HISS predicts that the neutral Vac$_{Sc}$ defect (site 3 of 3) in Sc$_5$BiTe$_4$ [Immm] (30-atom cell) has a N(E) within ~0.4 eV of E$_F$ of 0.481 states/eV per atom. PBEsol+U gives the neutral Li$_{i}$ defect in Rb$_2$MgMnF$_6$ [Fm-3m] (40-atom cell) (remark: doubtful: the moment doesn't fit the electron count, so bands are partly filled on this k-mesh) a total magnetic moment per cell of 20.48 μ_B and a maximum site-projected spin moment of 4.736 μ_B. DFT-HSE06 predicts that the (110) surface of YSc4Ir5 [P4/mmm] (9.1 Å film) has a theoretical bandgap of 0.0 eV. DFT-PBEsol predicts that a (001) film of Y3Cu2Zn4 (about 8 Å thick (on the ordered crystal's own axes), with Lu for the outermost Y) has a N(E) within ~0.2 eV of E$_F$ of 0.908 states/eV per atom. DFT-HSE06 gives Mg4HfAg5 [P4/mmm] a N(E) within ~0.2 eV of E$_F$ of 0.374 states/eV per atom. WC predicts that Te substituting for Zn in chalcopyrite ZnSnAs2 [I-42d] (1 in 8) has a theoretical energy gap between occupied and unoccupied states of 0.000 eV. DFT-PBEsol gives the neutral Fe$_{Co}$ defect in TaFeCo$_4$ [F-43m] (24-atom cell, from the pure elements) an energy of formation of -0.1 eV. optB88-vdW predicts that Ba2 Mo1 O6 Ti1 [I4/mmm, no. 139] has a N(E) within ~0.4 eV of E$_F$ of 0.347 states/eV per atom.